First-principles data

Q: What does r²SCAN give for a (001)-oriented Ta2S3 surface (P21/m, #11) (slab: large)?
A: The r²SCAN adsorption energy of H is -0.40 eV.

Q: What does r²SCAN give for SrRh4As2 (P42/mnm, #136)?
A: The shear modulus is 64 GPa and the Young modulus is 170 GPa.

Q: What does revTPSS give for HoCoSi (P4/nmm)?
A: The density ρ is 8.42 g/cm3 and the DOS at the Fermi level is 0.81 per eV per atom.

Task: estimate the derived from HSE06, and from the study of doping limits (r²SCAN+rVV10, against HSE06's band edges) result for ZnIn2SnP4 (I-42m, #121).
Answer: width of the Fermi-level window between the doping limits 0.89 eV

Q: What does r²SCAN give for MnNb2O6 (Pbcn)?
A: The density ρ is 5.32 g/cm3, the ΔE vs. competing phases is -58 meV atom⁻¹ and the atomisation energy per atom is 6.44 eV atom⁻¹.
When MnNb2O6 (Pbcn) is measured, the density is 5.316 g/cm³ (columbite, X-ray density).

Q: What does r²SCAN give for a (021)-oriented Li2(BF4)F surface (C2/c, #15) (remark: perhaps lowered by a distortion)?
A: The surface energy γ is 0.19 J/m2.

Q: What does RPBE give for a (001)-oriented alpha-WB surface (I41/amd, #141) (slab: large)?
A: The DFT (RPBE) adsorption energy for H* is -0.41 eV, the ΔE_ads(OH) at the RPBE level is -0.219 eV and the RPBE-calculated ΔE_ads(H) − ΔE_ads(OH) is -0.19 eV.

Task: estimate the r²SCAN result for a (10-10)-oriented Nb7Ru6B8 surface (P6/m, #175) (remark: on (10−10), with the saddle 0.85 eV below the gas).
Answer: activation barrier Ea for dissociative adsorption of H2O(g) calculated with the r2SCAN functional 0.00 eV